First-principles data

With PBEsol, we obtain for In4O5Te (C2/m) a D(E) averaged from about 0.2 eV below to about 0.2 eV above EF of 0.084 states/eV per atom.
Calculations on SnSbSe (Pmn21) with PET-MAD-S 1.6 (machine-learned potential) (remark: without LO-TO splitting) yield a maximum zone-center phonon frequency (no LO-TO splitting) of 199 cm^-1.
With mBEEF, we obtain for BiAg3Te4 (I4/mmm) (keeping the In3BiTe4 lattice) (remark: doubtful) a D(E) averaged from about 0.2 eV below to about 0.2 eV above EF of 0.723 states/eV per atom.
With PBEsol, we obtain for Ge3C (R3m) (under uniaxial strain of -2.25% in the [11-20] direction, other dimensions fixed) a mean carrier speed at the Fermi energy of 4.434 10⁵ m/s, a Drude plasma energy ħω_p averaged over directions of 2.996 eV, a ⟨ρλ⟩ (orientational average) of 32.13 10⁻¹⁶ Ω m², an E_strained − E_unstrained of 3.859 meV atom⁻¹ and a uniaxial stress (tension positive) of -3.201 GPa.
Calculations on SnAl2Mn3 (P-3m1) with PBEsol yield a D(E) averaged from about 0.2 eV below to about 0.2 eV above EF of 1.063 states/eV per atom, a spin polarization near the Fermi level of -82.58 %, a GH of 37.07 GPa, a VRH-averaged elastic modulus E of 103.5 GPa, a stiffness matrix element C11 of 265.7 GPa and a stiffness matrix element C12 of 132.3 GPa.
Calculations on HfV2S4 (Imma) with PBEsol yield a D(E) averaged from about 0.4 eV below to about 0.4 eV above EF of 0.469 states/eV per atom and a maximum site-projected spin moment of 1.950 Bohr magnetons.
Calculations on MgCaSe2 (Cmcm) with PBEsol yield an effective mass of electrons of 0.23 m₀.
With mBEEF, we obtain for Ti2CSb (P63/mmc) a calculated band gap Eg of 0.00 eV.